{"formula": "SnGe5Se5Te", "sg": "P2/m", "case": "at 3 GPa", "xc": "TASK", "calculated energy band gap [eV]": 0.00}
{"formula": "IrAsTe", "sg": "Pmn21", "xc": "MACE-MPA-0 (machine-learned potential)", "lowest q = 0 optical phonon frequency ν_opt (minus sign if imaginary) [cm^-1]": 93.67}
{"formula": "Mg2AgAlSe4", "sg": "I-42m", "xc": "DFT (PBEsol)", "C33 [GPa]": 63.92, "C44 [GPa]": 22.14, "Poisson's ratio νH in the Hill approximation": 0.363, "longitudinal wave velocity of the polycrystalline aggregate [km s⁻¹]": 4.276, "polycrystalline transverse sound velocity [km s⁻¹]": 1.982, "Debye temperature from elastic constants [K]": 227.0}
{"formula": "PdS5", "sg": "C2/m", "xc": "TM", "reciprocal of the direction-averaged inverse hole effective mass [mₑ]": 0.258}